DFT results

crystal	space group	functional	remark	formation energy [eV/atom]
Hg7S5SeTe	R3m	LDA	doubtful: it includes the strain energy of another functional's geometry	-0.1
W₃MoSe₄Te₄	Pmm2	LDA	doubtful: it includes the strain energy of another functional's geometry	-0.4
Li3YP2	P-3m1	WC	-	-1.0
Al4PAs3	Amm2	r²SCAN	-	-0.7
CoAuSn	I4/mmm	HSE	-	0.3
Mn₃Co	Pm3̄m	r2SCAN+rVV10	doubtful	0.4
Ca₂FeO₃	Immm	r2SCAN+rVV10	not the ground state	-2.6
In₃GaAs₄	R3m	GGA-PBEsol	-	-0.2
MgTiRhTl	F4̄3m	PET-OMAD-S (machine-learned potential)	-	-0.2
Mn₂Ru₄Al₃In₃	I4/mmm	r2SCAN+rVV10	-	-0.3
LiYS₂	P3m1	GGA-PBEsol	-	-1.9
MgHgF₄	P4/mmm	LDA	-	-2.6
CuIn₂SbSe₂	I4̄m2	HSE	-	-0.4
MoReS₃Se	P3m1	rVV10	-	-0.6
Ca8N2P2TeSe	Amm2	LDA	-	-1.4
YAg₄Al	F4̄3m	HSE	doubtful: it includes the strain energy of another functional's geometry	-0.2